First-principles data

Al$_{3}$Ni$_{2}$ (space group P$\bar{3}$m1), vacancy-mediated Zn diffusion, replacing nickel, with a nickel-site vacancy as its partner
functional: optB86b-vdW on r²SCAN geometries
remark: not checked against measurements; an upper bound; activation energies built on it missed their lab check
migration barrier (within the (001) plane): 2.72 eV
upper bound on the migration barrier (in all three dimensions): 2.76 eV
top of the highest hop in which the guest moves (above the lowest guest-vacancy pair): 1.46 eV

rutile tin(IV) oxide (space group P4$_{2}$/mnm), migration of the S$_\text{O}$–V$_\text{O}$ pair, path: the lowest for long-range travel along one line, charge +2
functional: r2SCAN
remark: not checked against measurements
migration barrier: 2.23 eV

Nb2N (space group P-31m), Ir migration by the vacancy mechanism, on Nb's site, paired with a vacancy of Nb
functional: PBEsol on r²SCAN geometries
remark: not checked against measurements; activation energies built on it missed their lab check
migration barrier (within the (001) plane): 3.01 eV
upper bound on the migration barrier (in all three dimensions): 3.13 eV
top of the highest hop in which the guest moves (above the lowest guest-vacancy pair): 2.38 eV

diffusion of the pair of substitutional P and a vacancy on Ni sites along the Σ5 (310)[001] symmetric tilt grain boundary in CsCl-type NiAl
functional: RPBE
remark: not checked against measurements; a path might leave an antisite behind; a lower path may exist
migration barrier (along [1-30]): 3.50 eV
migration barrier in the easiest direction minus the bulk's: -0.67 eV
migration barrier in the easiest direction minus the bulk's, plus the segregation energy: -2.57 eV

Ti$_{5}$Si$_{3}$ (pentatitanium trisilicide) (space group P6$_{3}$/mcm), Be$_\text{i}$ diffusion
functional: PBEsol on r²SCAN geometries
remark: not checked against measurements
migration barrier (along [001]): 1.36 eV
migration barrier (in all three dimensions): 2.59 eV
solution energy at the highest saddle (against bulk Be): 2.09 eV

AlSc (space group Pm$\bar{3}$m), vacancy-mediated Pd diffusion, replacing aluminum, with an aluminum-site vacancy as its partner
functional: optB86b-vdW on r²SCAN geometries
remark: not checked against measurements; the whole cell distorts, so it may depend on the cell's size; an upper bound; activation energies built on it missed their lab check
migration barrier (in all three dimensions): 2.54 eV
top of the highest hop in which the guest moves (above the lowest guest-vacancy pair): 2.28 eV

Zr (zirconium) (space group P6$_{3}$/mmc), vacancy-mediated Os diffusion, replacing zirconium, with a zirconium-site vacancy as its partner
functional: optB86b-vdW on r²SCAN geometries
remark: not checked against measurements
migration barrier (within the (001) plane): 1.16 eV
upper bound on the migration barrier (in all three dimensions): 1.30 eV
top of the highest hop in which the guest moves (above the lowest guest-vacancy pair): 1.16 eV
solute-vacancy binding energy (positive if they attract): 0.39 eV

diffusion of the pair of substitutional S and a vacancy on Ni sites along the (110) twin boundary in MnP-type NiSi
functional: PBEsol
remark: not checked against measurements
migration barrier (along [001]): 2.15 eV
migration barrier (along [1-10]): 2.15 eV
migration barrier in the easiest direction minus the bulk's: 0.17 eV
migration barrier in the easiest direction minus the bulk's, plus the segregation energy: -0.67 eV